Simulation summary

crystal & space group & system & theory & remark & result \\
\hline
cubic SrTiO$_{3}$ & Pm$\bar{3}$m, #221 & substitutional aluminum on the titanium site ($\mathrm{Al_{Ti}}$), in the growth that favours it most, with chemical potentials relative to the elements of -6.88 eV for Al and -8.87 eV for Ti & r²SCAN with HSE06 band edges & not checked against measurements & formation energy at the VBM for charge state +1 0.68 eV \\
Ag/Pt(111) (single adatom, 3% biaxial tensile strain) & - & - & transition-state theory on r²SCAN+rVV10 with PBEsol's prefactor & not checked against measurements; the slab's magnetism may be an artefact; only a scale, as the barrier is under 3 kT & single-path hopping rate in the most favourable direction at 400 °C 1.4e+11 s⁻¹ \\
amorphous SiO2 with 4.1 F per nm² & - & ligand transfer F* + SnCl4 → Cl* + SnFCl3, which hands Cl to a top Si atom (originally bonded to 3 O and 1 F), 1.45 nm² cell & r²SCAN+rVV10 & one patch of a glass that a learned potential made; the surface is metastable, as it has a lower form & ΔZPE of activation from the adsorbed state -0.01 eV; ΔZPE of the transition state relative to the separated reactants 0.00 eV; zero-point energy correction to the pre-reaction adsorption energy 0.02 eV; ZPE correction to the reaction energy (separated reactants → separated products) -0.02 eV \\
reaction Cu(acac)2* → Cu(acac)* + acac* on Al/Cu-terminated η2-CuAl(001) (axes b < c < a) & - & acac: acetylacetonate & rev-vdW-DF2 & this method puts whole depositions too far uphill & surface reaction energy ΔE, each adsorbate in its own cell -1.12 eV \\
isolated Ga adatom on clean, distorted cubic TaN(100) & - & - & rev-vdW-DF2 & a soft, vacancy-free slab, unlike the real crystal & shortest adatom–N bond length at the saddle point of the hop with the lowest activation energy 2.62 Å; transition-state height above the clean surface's topmost atom, for the lowest-barrier hop 1.74 Å; Bader charge at the saddle point of the lowest-barrier hop 0.08 e; size of the adatom's Hirshfeld spin moment at the activated state of the easiest hop 0.00 μ_B \\
pristine Rh(111) & - & ordered monolayer of the phosphonic acid C6H7O3P (R-PO(OH)2 → RPO3* + H2, R = phenyl), 4.02 molecules per nm², 2 per cell & optB88-vdW on rev-vdW-DF2 geometries & not checked against measurements & reaction energy per molecule relative to the uncoated surface and gas-phase molecules (negative = favorable) -1.42 eV \\
amorphous In-Zn oxide (In:Zn = 5:1) & - & In atom (bonded to 6 O; 4.00 Å from the defect) at interstitial H (charge -1; as H on metal; nearest metals In at 1.8 Å, In at 2.2 Å, In at 2.8 Å, In at 3.0 Å and In at 3.3 Å) & HSE06 on r²SCAN geometries & such values missed their lab check, which had only other elements; a learned potential made the glass; the structure isn't a minimum in HSE06; usually not the lowest form at this charge & ¹¹⁵In NMR quadrupolar coupling parameter C_Q -278 MHz \\
Al$_{2}$SiO$_{5}$ (amorphous) & - & reaction Si-O + H2 → Si-H + H-O of one molecule with one Si-O bond, at one 1.57 Å bond picked for a low transition state, with the attacked Si bonded to 4 O, and the leaving O to 1 Si and 1 Al at an angle of 147° to the bond, in the product & r²SCAN+rVV10 & a learned potential made the glass; the attacked bond doesn't fully break & Bader charge on Si at the site of attack 3.13 e; net Bader charge on the departing O -1.53 e; Bader charge of the molecule's attacking hydrogen -0.68 e; atoms-in-molecules (AIM) net charge of the transferred hydrogen 0.67 e \\